amorphous gallium-zinc oxide (1:2 Ga:Zn), Zn atom (bonded to 4 O; 3.62 Å from the defect) at interstitial H (charge -1; as H on metal; nearest metals Zn at 1.6 Å, Ga at 2.9 Å, Zn at 3.0 Å, Zn at 3.2 Å and Ga at 3.4 Å) | HSE06 on r2SCAN geometries (remark: such values missed their lab check; a learned potential made the glass; usually not the lowest form at this charge) | ⁶⁷Zn C_Q 49.3 MHz
amorphous gallium-zinc oxide (1:1 Ga:Zn), Zn atom (bonded to 4 O at 1.88 to 2.01 Å), quenched sample no. 3, free of defects | r²SCAN (remark: such values missed their lab check; a learned potential made the glass) | ⁶⁷Zn C_Q -17.9 MHz | electric-field-gradient (EFG) asymmetry η 0.68
amorphous gallium-zinc oxide (1:5 Ga:Zn), Zn atom (bonded to 4 O; 3.67 Å from the defect) (the lower in coupling of 2 such) at an O vacancy (charge +2; the missing O was bonded to 2 Ga and 1 Zn; nearest metals Ga at 1.9 Å, Zn at 2.2 Å, Zn at 3.3 Å, Zn at 3.5 Å and Zn at 3.5 Å) | HSE06 on r2SCAN geometries (remark: such values missed their lab check; a learned potential made the glass; includes a lasting rearrangement of the glass) | ⁶⁷Zn C_Q -21.0 MHz
amorphous indium-zinc oxide (1:2 In:Zn), Zn atom (bonded to 4 O at 1.95 to 2.14 Å), quenched sample no. 7, free of defects | HSE06 on r2SCAN geometries (remark: such values missed their lab check; a learned potential made the glass) | ⁶⁷Zn C_Q 24.0 MHz
amorphous indium-zinc oxide (1:3 In:Zn), Zn atom (bonded to 4 O; 3.99 Å from the defect) at interstitial H (charge +1; as a hydroxyl; nearest metals Zn at 2.3 Å, Zn at 2.4 Å, Zn at 2.5 Å, Zn at 2.8 Å and In at 3.3 Å) | HSE06 on r2SCAN geometries (remark: such values missed their lab check; a learned potential made the glass; includes a lasting rearrangement of the glass) | ⁶⁷Zn C_Q 35.3 MHz
amorphous indium-zinc oxide (1:5 In:Zn), Zn atom (bonded to 4 O at 1.93 to 2.01 Å) (the lower in coupling of 2 such), quenched sample no. 4, free of defects | r²SCAN (remark: such values missed their lab check; a learned potential made the glass) | ⁶⁷Zn C_Q -10.7 MHz | electric-field-gradient (EFG) asymmetry η 0.64